Simulation summary

Calculations on an m-HfO2 (011) slab in vacuum (P21/c, 8 cation layers) (H2O uptake: 3 per 37 Å² per face) with LDA on r²SCAN+rVV10 geometries (remark: the same calculation in r2SCAN+rVV10 missed its lab check) yield a surface energy (mean of both faces, relative to the crystal and free H2O at 0 K) of -0.55 J/m2 and an energy change from the bare film (per H2O taken up, negative if favorable) of -1.845 eV. Calculations on tetragonal (P42/nmc) ZrO2 with Yb on 18.8% of the cation sites and compensating vacancies on 4.69% of the O sites (stress-free, one quasi-random Zr26Yb6O61 cell) with r²SCAN+rVV10 (remark: nearer to cubic than to tetragonal) yield a mean Born effective charge of Yb of 3.93 e, a mean Born effective charge of Zr of 5.35 e and a mean Born effective charge of O of -2.67 e. With ωB97M-V//r²SCAN+rVV10, we obtain for the reaction Ga* + 3 F* + 2 Si(CH3)3(OCH3)(g) → Ga vacancy + GaF(OCH3)2(g) + 2 SiF(CH3)3(g) at a top Ga atom (originally bonded to 5 F) on GaF3(01-12), fivefold site (2.01 nm² supercell) (remark: r2SCAN+rVV10 missed its lab check on which materials etch) an overall reaction energy per atom removed of 3.98 eV. Calculations on interstitial nitrogen in 4H-silicon carbide (P63mc) (4H polytype, charge 0, Cs symmetry, atom: the defect's N, with 1 C and 2 Si as neighbours) with r²SCAN yield a single-atom (Einstein) wavenumber (stiffest axis, with all other atoms held) of 993 cm-1, a single-atom (Einstein) wavenumber (middle axis, with all other atoms held) of 931 cm-1 and a single-atom (Einstein) wavenumber (softest axis, with all other atoms held) of 327 cm-1. Calculations on the reaction CH3CCHC(CH)O* → CH3CCHC(C)O* + H* on Mo(321) with RPBE//rev-vdW-DF2 yield an activation barrier from the adsorbed reactant of 0.36 eV. With detailed balance with unit sticking on RPBE//rev-vdW-DF2, we obtain for AlH2Br* on W(110) (remark: the same calculation in rev-vdW-DF2 missed its lab check on binding energies; some starts fell apart, so it may be short-lived) a log10 of the desorption rate constant in s⁻¹ (200 °C) of -13.4, a log10 of the desorption rate constant in s⁻¹ (300 °C) of -8.2 and a log10 of the desorption rate constant in s⁻¹ (400 °C) of -4.5. With PBEsol ΔSCF on r²SCAN geometries, we obtain for a vacancy of O next to a vacancy of Ti in rutile TiO2 (P42/mnm) (charge -2, atom: O with 3 Ti at 1.77 to 2.05 Å, 4.0 Å from the defect) (remark: such values missed their lab check) a core-level O 1s binding-energy shift (relative to the perfect crystal) of 0.54 eV. Calculations on an In atom (bonded to 6 O at 2.10 to 2.33 Å) in InGaZnO4 (amorphous, low density, 5.24 g/cm³) (undefected host, quenched structure no. 2) with HSE06 on r²SCAN geometries (remark: such values missed their lab check, which had only other elements; a learned potential made the glass; the sign means little, as η is near 1) yield a quadrupole coupling C_Q of ¹¹⁵In of 57 MHz. Calculations on the gas-phase reaction AlEt3(NHMe2) → AlEt3 + HNMe2 with a collision-limit estimate on ωB97M-V//PBE0-D3(BJ) (remark: not checked against measurements) yield a log10 of an upper bound on the high-pressure rate constant in s⁻¹ (200 °C) of 6.2, a log10 of an upper bound on the high-pressure rate constant in s⁻¹ (300 °C) of 8.4 and a log10 of an upper bound on the high-pressure rate constant in s⁻¹ (400 °C) of 9.9. With transition-state theory on ωB97M-V//r²SCAN+rVV10, we obtain for the reaction O-Mg(C5H5)* + NH3 → O-Mg(NH2)* + CpH (co-reactant's ligand exchange; following O-H* + MgCp2 → O-Mg(C5H5)* + CpH; the grafted Mg is bonded to one O and one OH of the surface) on α-cristobalite SiO2(101) surface with a single-silanol density of 4.9 nm⁻² (1.63 nm² supercell) (remark: r2SCAN+rVV10 missed its lab check on barriers) a log10 of the rate constant of crossing the barrier in s⁻¹ (from the adsorbed state, 400 °C) of 1.5. With r²SCAN, we obtain for the 10 O atoms (those within 4 Å of the defect) at interstitial H (charge -1; as H on metal; nearest metals Zn at 1.6 Å, In at 2.0 Å, In at 2.4 Å, Zn at 2.8 Å and Ga at 3.7 Å) in amorphous oxide with a metal composition of In:Ga:Zn = 2:1:1 (remark: not checked against measurements; a learned potential made the glass; usually not the lowest form at this charge; includes a lasting rearrangement of the glass; without the cell's charged background, about 0.2 eV higher per unit of positive charge) a mean initial-state O 1s binding-energy shift (relative to the same atoms without the defect) of -0.05 eV. Calculations on the scission of the Si-N bond of Si(NH2)3-NHSiH3 (a Si3N4 model cluster) by OH⁻ in aqueous solution (microsolvated by 3 extra waters, 1 mol/L etchant, associative route, not the most favorable path found) with ωB97M-V/C-PCM//B3LYP-D4 (remark: this method missed its lab check; ωB97M-V's Si-N barriers are far below those from measured etch rates) yield a Gibbs energy barrier at 25 °C (largest rise from the reactants or any minimum reached first) of 85.5 kJ/mol. With B2GP-PLYP-D3(BJ)//ωB97X-D3(BJ), we obtain for gaseous HfH3Cl (name: chlorotrihydridohafnium) (remark: not checked against measurements) a vertical ionization energy of 11.09 eV, an adiabatic ionization energy (the cation is rearranged) of 8.93 eV, a vertical electron affinity of 0.39 eV, an adiabatic electron affinity of 0.60 eV and an anion vertical detachment energy of 1.12 eV. With r²SCAN, we obtain for interstitial carbon next to interstitial oxygen in Si (silicon) (charge +1, Cs symmetry, local vibrational mode: the 2nd highest of 4) a share of the mode's kinetic energy (on the defect's C) of 0.71, a share of the mode's kinetic energy (on a Si 1.79 Å from the defect's C) of 0.19, a share of the mode's kinetic energy (on a Si 1.77 Å from the defect's O) of 0.08 and an angle of the motion from a ⟨100⟩ direction (for the defect's C) of 20 degrees. With RPBE//rev-vdW-DF2, we obtain for the reaction Al(CH3)2ClF* → Al(CH3)2Cl* + F* on Al-terminated RuAl(100) (remark: this method puts whole depositions too far uphill) a reaction energy (each species adsorbed separately) of 0.37 eV. With r²SCAN+rVV10, we obtain for the etch step (*N)2(*NH)Si(NH2) + HCl(g) → (*N)(*NH)SiCl(NH2) + *NH (HCl breaking the Si-N back bond (to *N)) on Si3N4(0001) (β phase) covered by NH2 at 6.0 per nm² and NH at 6.0 per nm² (1.50 nm² supercell) a length of the new Si-Cl bond in the product of 2.10 Å and a length of the new N-H bond in the product of 1.01 Å. With PBE0-D3(BJ), we obtain for gaseous In(OMe)3 a In-O distance (centre to ligand) of 1.973 Å, an intrinsic atomic orbital charge on the central In of 1.39 e and a Bader charge on the central In of 1.83 e. Calculations on an isolated pair of neutral Y and Lu atoms (lowest electronic state found, spin-unrestricted) with scalar-relativistic r²SCAN yield an expectation value of S² (1.4 Å apart) of 6.01, an expectation value of S² (1.5 Å apart) of 6.01, an expectation value of S² (1.6 Å apart) of 6.02, an expectation value of S² (1.8 Å apart) of 6.01, an expectation value of S² (2 Å apart) of 0.00 and an expectation value of S² (2.2 Å apart) of 6.09. Calculations on gaseous SiHFI2⁻ (doublet, anion of: fluorodiiodosilane) with ωB97X-D3(BJ) yield a Hirshfeld spin population on the F atom of 0.03 and a Hirshfeld spin population on each I atom of 0.23. Calculations on SiN adsorbed on Si-terminated C54-TiSi2(111) with RPBE//rev-vdW-DF2 (remark: the same calculation in rev-vdW-DF2 missed its lab check) yield a formation energy (against NH3(g), SiH4(g) and H2(g)) of 0.45 eV. Calculations on an isolated pair of neutral Cl and Mo atoms (lowest electronic state found, the interaction energy over the bare nuclei's repulsion) with scalar-relativistic r²SCAN (remark: not checked against measurements) yield a screening function (1.2 Å apart) of 0.00558, a screening function (1.3 Å apart) of 0.00383, a screening function (1.4 Å apart) of 0.00257, a screening function (1.5 Å apart) of 0.00161, a screening function (1.6 Å apart) of 0.000877 and a screening function (1.8 Å apart) of -7.83e-05. Calculations on a 4-layer stack of BN in Ab Bc Ab Ba stacking (sites lettered from the bottom, anions in capitals) with optB86b-vdW (remark: not checked against measurements) yield a mean electrostatic potential at layer 2's atoms minus layer 1's (from the bottom) of 156.9 mV, a mean electrostatic potential at layer 3's atoms minus layer 2's (from the bottom) of -136.3 mV and a mean electrostatic potential at layer 4's atoms minus layer 3's (from the bottom) of -26.0 mV. With r²SCAN+rVV10, we obtain for the reaction F* + SiMe3(NMe2) → NMe2* + SiMe3F (SiMe3(NMe2) = (dimethylamino)trimethylsilane) on amorphous Al2O3 with a surface F density of 7.2 nm⁻² (surface cell area 1.11 nm²) (remark: one patch of a glass that a learned potential made; other bonds change too; the slab has a lower form) a Si-F distance at the transition state (a bond that the reaction forms) of 1.86 Å, a N-Al distance at the transition state (a bond that the reaction forms) of 1.85 Å, a Si-N distance at the transition state (a bond that the reaction breaks) of 2.51 Å, a F-Al distance at the transition state (a bond that the reaction breaks) of 1.79 Å, a lower bound on the transition state's imaginary frequency of 130 cm-1 and a zero-point correction to the transition-state energy (relative to the separated reactants) of 0.08 eV. With one-shot HSE06 on r²SCAN+rVV10 orbitals and geometries, we obtain for a vacuum-separated ZrO2 (112) slab containing 8 cation planes and constructed from the tetragonal structure (space group P42/nmc) (hkl in the 3.6 × 3.6 × 5.2 Å cell setting, NH-for-O substitution at 1 per 37 Å² on each face) (remark: not checked against measurements) an energy of the crystal that it was cut from relative to the bulk monoclinic (P21/c) phase of 96.6 meV per cation. With ωB97M-V//ωB97X-D3(BJ), we obtain for the reaction GeHF2(g) + e⁻ → GeHF⁺(g) + F⁻(g) + e⁻ (remark: not checked against measurements) a thermochemical threshold energy at 0 K of 10.16 eV. Calculations on interstitial H in alpha-Ga2O3 (R-3c) (charge +1, no free-carrier scattering, 1e20 defects/cm³, averaged over directions) with HSE06 (partly with r²SCAN force constants) + T-matrix and Boltzmann transport (remark: the same calculation in r2SCAN missed its lab check on dopants that give free carriers; the defect's scattering is probably a little low) yield a lattice thermal conductivity at 300 K (free paths limited by boundaries to 20 nm) of 5.42 W/(m K), a lattice thermal conductivity at 300 K (free paths limited by boundaries to 100 nm) of 8.15 W/(m K) and a lattice thermal conductivity at 300 K (free paths limited by boundaries to 1000 nm) of 11.8 W/(m K). Calculations on an isolated pair of neutral Mo and W atoms (lowest electronic state found) with scalar-relativistic r²SCAN yield a highest occupied orbital energy (1.4 Å apart) of -3.80 eV, a highest occupied orbital energy (1.5 Å apart) of -3.97 eV, a highest occupied orbital energy (1.6 Å apart) of -4.20 eV, a highest occupied orbital energy (1.8 Å apart) of -4.61 eV and a highest occupied orbital energy (2 Å apart) of -4.28 eV. Calculations on a Xe atom (bonded to Ir of the surface) of reacted XeF2 (split into Xe (on Ir) and 2 × F (on Ir)) on clean Ir(111) (surface coverage 0.98 nm⁻²) with PBEsol ΔSCF on r²SCAN+rVV10 geometries (remark: its lab check passed, but had no case like this; other products may be lower) yield a core-level Xe 3d5/2 binding energy (from the Fermi level, calibrated to one measured line) of 669.03 eV. With ωB97M-V//r²SCAN+rVV10, we obtain for NH/Ge(100)-p(2×2), clean surface with buckled dimers (coverage 0.78 per nm², reacted: its N on 2 Ge, inserted into a surface bond, and in the surface 1 Ge-Ge bond opened) (remark: the same calculation in r2SCAN+rVV10 missed its lab check; other products may be lower) a reactive adsorption energy from the gas (negative if exothermic) of -4.00 eV. Calculations on an isolated pair of neutral Ar and V atoms (lowest electronic state found, spin-unrestricted) with scalar-relativistic CCSD(T) (remark: unlike r2SCAN's) yield a net number of unpaired spins (0.25 Å apart) of 1, a net number of unpaired spins (1.1 Å apart) of 3, a net number of unpaired spins (1.3 Å apart) of 3, a net number of unpaired spins (1.4 Å apart) of 3, a net number of unpaired spins (1.5 Å apart) of 3 and a net number of unpaired spins (1.6 Å apart) of 3. Calculations on Hf(NO3)4 adsorbed on a full inhibitor layer of acetic acid (bound by AcOH → C2H3O2* + ½ H2; 7.6 per nm²), less one molecule per cell, on bare Ru(0001) (1.57 nm² cell, gas at 10 Pa) with transition-state theory on r²SCAN+rVV10 (remark: not checked against measurements; the adsorbed precursor has a lower state, perhaps behind a barrier; the adsorbed precursor is ionized, so this holds only at about one per cell; with estimated vibrations) yield a log10 of the equilibrium fractional coverage by the intact molecule, ignoring reactions (250 °C) of -6.9. With transition-state theory with Eckart tunneling on PW6B95-D3(BJ)//ωB97X-D3(BJ), we obtain for the gas-phase ligand exchange BCl3 + SiH3N(CH3)2 → BCl2N(CH3)2 + SiH3Cl (remark: not checked against measurements; overstated, as the saddle lies below the reactants) a log10 of the rate constant in cm³ molecule⁻¹ s⁻¹ (100 °C, high-pressure limit) of -12.8, a log10 of the rate constant in cm³ molecule⁻¹ s⁻¹ (200 °C, high-pressure limit) of -13.4, a log10 of the rate constant in cm³ molecule⁻¹ s⁻¹ (300 °C, high-pressure limit) of -13.7 and a log10 of the rate constant in cm³ molecule⁻¹ s⁻¹ (400 °C, high-pressure limit) of -13.9.